DFT results

Calculations on VS2 [Pa-3] with PBEsol yield a cell volume per atom of 16 Å³/atom.